First-principles data

At the r2SCAN+rVV10 level, a single Mo atom adsorbed on clean GaAs(110) (remark: this method missed its lab check on metal adatoms; functionals disagree on its spin; one such structure, met by chance) shows an adsorption energy from the isolated gas-phase atom, surface-incorporated or rearranged configuration of -3.097 eV.

According to GGA-PBEsol, a single Co atom adsorbed on Zr(0001) (remark: the same calculation in r2SCAN+rVV10 missed its lab check on metal adatoms; functionals disagree on its spin; one such structure, met by chance) has an adsorption energy from the isolated gas-phase atom, surface-incorporated or rearranged configuration of -6.377 eV.

According to RPBE, a single Nb adatom at a close-packed step of fcc Co(100) (remark: the same calculation in r2SCAN+rVV10 missed its lab check on metal adatoms; one such structure, met by chance) has an adsorption energy from the isolated gas-phase atom, surface-incorporated or rearranged configuration of -5.899 eV.

According to r2SCAN+rVV10, an isolated Ti adatom on monolayer MoS<sub>2</sub> under 1.5% biaxial tensile strain (remark: this method missed its lab check on metal adatoms; functionals disagree on its spin; one such structure, met by chance) has an adsorption energy from the isolated gas-phase atom, surface-incorporated or rearranged configuration of -3.159 eV.

At the r2SCAN+rVV10 level, a single Co atom adsorbed on a pseudomorphic Pt bilayer on Ru(0001) (remark: this method missed its lab check on metal adatoms; probably depends on the cell's size; the added element's arrangement is assumed; one such structure, met by chance) shows an adsorption energy from the isolated gas-phase atom, surface-incorporated or rearranged configuration of -4.906 eV.

At the r2SCAN+rVV10 level, an isolated Nb adatom at a close-packed step edge of Pt(100) (remark: this method missed its lab check on metal adatoms; the program warned about an electronic state; one such structure, met by chance) shows an adsorption energy from the isolated gas-phase atom, surface-incorporated or rearranged configuration of -9.249 eV.